Y2Pt3Ga3 (Im-3m) by r²SCAN => magnetic moment 0.00 μB/atom
I<sub>3</sub>OPa(010) (Cmcm) by r2SCAN+rVV10 => ionisation energy 6.48 eV
Hf<sub>4</sub>N<sub>8</sub>NbSc<sub>3</sub> (P4/mmm) by r²SCAN => shear modulus μ 177 GPa, elastic modulus 433 GPa
Ag10GaAl5F28 (P4/m) by r2SCAN+rVV10 => calculated band gap 2.15 eV